Calculated properties

| Crystal | Symmetry | Case | Functional | Remark | Result |
|---|---|---|---|---|---|
| Rh self-diffusion along the Σ3 (111)[1-10] symmetric tilt grain boundary in fcc Rh | - | - | RPBE | the same calculation in r2SCAN missed its lab check | activation energy including any defect formation (along [1-10]) 3.04 eV; activation energy including any defect formation (along [11-2]) 3.04 eV; activation energy in the easiest direction minus the bulk's -0.40 eV |
| the reaction Cu(acac)2* → Cu(acac)* + acac* on Al-terminated θ-CuAl2(001) | - | acac: acetylacetonate | rev-vdW-DF2 | this method missed its lab check; the saddle has no imaginary mode on a rigid slab; the surface itself rearranges; it probably has a faster way to split | energy of the transition state relative to the gas-phase reactant -4.19 eV |
| gaseous As(OEt) | - | name: ethoxoarsenic | B2GP-PLYP-D3(BJ)//ωB97X-D3(BJ) | the singlet is spin-contaminated, so the true gap is probably about twice this | electronic energy of the singlet relative to the triplet 0.31 eV |
| amorphous-phase In$_{2}$O$_{3}$ | - | O atom (bonded to 4 In; 2.83 Å from the defect) (the lower in coupling of 2 such) at an O vacancy holding one H (charge +1; as H on metal; the missing O was bonded to 4 In; nearest metals In at 1.9 Å, In at 2.2 Å, In at 2.3 Å, In at 2.5 Å and In at 3.7 Å) | r²SCAN | such values missed their lab check; a learned potential made the glass | quadrupole coupling C_Q of ¹⁷O 1.94 MHz; field-gradient asymmetry η 0.62 |
| annealed Cl adlayer on CsCl-type RuAl(110), randomly deposited, areal density 4.0 atoms/nm² | - | averaged over 2 configurations, surface cell area 101 Å² | LAK + Boltzmann transport | the same calculation in r2SCAN missed its lab check on pure metals | diffuseness 1 - p of electron scattering (share of drift momentum lost, 0 if specular) 0.623; added resistivity times thickness per surface of a thick film (averaged over current directions) 6.82 μΩ cm nm; added resistivity times thickness per surface of a thick film (current along [001]) 3.50 μΩ cm nm; added resistivity times thickness per surface of a thick film (current along [1-10]) 10.15 μΩ cm nm |
| alpha-quartz SiO$_{2}$ | P3$_{2}$21 | point defect Au$_{\mathrm{Si}}$, charge +1, spin 1, about C1 symmetry, nucleus: O with 1 Si at 1.65 Å and 1 Au at 1.87 Å, 1.87 Å from the atom with the most spin, the higher in isotropic coupling's size of 2 such | HSE | - | net p spin on the atom (in its PAW sphere) 0.310 electrons |
| bare Mo(110) slab | - | reaction MoO2Cl2 → MoO2Cl* + Cl* at a full inhibitor layer of hexamethyldisilazane (bound by SiMe3(NHSiMe3) → SiC3H10N* + SiC3H9*; 1.3 per nm²), less one molecule per cell,, 1.54 nm² supercell, gas pressure 10 Pa | transition-state theory on optB88-vdW//r²SCAN+rVV10 | not checked against measurements; an upper limit; with estimated vibrations | log10 of the reaction probability per collision (400 °C) 0.0 |
| Si(100)-(2×1) with H-Si-Si-H surface dimers (one H per dimer atom) | - | tetrakis(dimethylamido)hafnium adsorbed on a full inhibitor layer of butylphosphonic acid (bound by BuPO3H2 + H* → PC4H10O3* + H2; 5.1 per nm²), 1.18 nm² supercell | transition-state theory on optB88-vdW//r²SCAN+rVV10 | not checked against measurements; with estimated vibrations | Arrhenius activation energy of molecular desorption (250 °C) 0.98 eV; log10 of the rate constant of molecular desorption in s⁻¹ (150 °C) 7.4; log10 of the rate constant of molecular desorption in s⁻¹ (250 °C) 9.6; log10 of the rate constant of molecular desorption in s⁻¹ (350 °C) 11.1 |
| gas-phase dissociative ionization e⁻ + InMe(PH3) → In(PH3)⁺ + CH3 + 2 e⁻ | - | - | B2GP-PLYP-D3(BJ)//ωB97X-D3(BJ) | not checked against measurements | thermochemical threshold energy at 0 K 7.33 eV |
| p(2×2)-O/Ir(111) (0.25 ML, fcc hollow) | - | N atom (bonded to 2 C and Ta; N-C 1.45 to 1.46 Å, N-Ta 2.04 Å; one of 2 alike) of intact adsorbed Ta(NMe2)5, coverage = 0.98/nm2 | r²SCAN ΔSCF on r²SCAN+rVV10 geometries | not checked against measurements; at best metastable, as a reacted form is lower | initial-state part of the N 1s shift (relative to N bonded to 2 C and Ta in gaseous Ta(NMe2)5, 1.45, 1.45 and 2.04 Å from its heavy neighbours, after adding the adsorbate-free surface's work function) 2.10 eV |
| gas-phase reaction IrCl3(NH2)⁻ → IrCl2(NH2) + Cl⁻ | - | - | ωB97M-V//ωB97X-D3(BJ) | not checked against measurements; a ground state's spin is unsure | dissociation energy at 0 K 2.72 eV |
| cubic GaAs | F-43m | interstitial Na at the (111) extrinsic stacking fault, +1 charge state, referenced to its preferred bulk site on the energetically favored side of the polar fault | HSE06 on r²SCAN geometries (VASP) | not checked against measurements; uncertain by about 0.005 eV from the potential step across the fault | site energy (0.4 Å from the fault's middle towards the anion face, beside 4 Ga and 6 As) -0.026 eV; site energy (3.2 Å from the fault's middle towards the cation face, beside 3 As and 3 Ga) -0.443 eV |
| the reaction CHC* → C2* + H* on Ru(0001) precovered with 5.9 N per nm² | - | 1.02 nm² cell | RPBE//rev-vdW-DF2 | the layer rearranges into a higher form than its reference, and a lower one may exist | activation barrier from the adsorbed reactant 1.79 eV; reverse activation barrier from the separately adsorbed products 1.07 eV; energy of the transition state less that on the clean surface, both relative to the gas 1.29 eV |
| gaseous Mo(NtBu)Br2 | - | name: dibromo(tert-butylimido)molybdenum | ωB97X-D3(BJ) | - | Mo-N distance 1.677 Å; Mo-Br distance (center to ligand) 2.431 Å; Br-Mo-Br angle 131 degrees; Br-Mo-N angle 115 degrees |
| SiH(CH$_{3}$)$_{2}$* dissociation to Si(CH$_{3}$)$_{2}$* + H* at the (111) surface of copper | - | - | harmonic transition-state theory on r²SCAN+rVV10//rev-vdW-DF2 | the same calculation in rev-vdW-DF2 missed its lab check on barriers | log10 of the forward rate constant in s⁻¹ (200 °C) 10.8; log10 of the forward rate constant in s⁻¹ (300 °C) 11.3; log10 of the forward rate constant in s⁻¹ (400 °C) 11.7; log10 of the backward rate constant in s⁻¹ (300 °C, per site at unit coverages) 11.4 |
| gaseous In(MeCp)Me2⁺ | - | doublet, cation of: dimethyl(methylcyclopentadienyl)indium | ωB97X-D3(BJ) | - | lowest Hirshfeld spin population on one methyl ligand 0.00; highest Hirshfeld spin population on one methyl ligand 0.04 |